First-principles data

Compound	Symmetry	Functional	Product of resistivity and electron mean free path along the least favourable axis [×10⁻¹⁶ Ω m²]
tetragonal La₂Ag₄Zn₃Ga	P4̄m2	DFT (r2SCAN)	27.4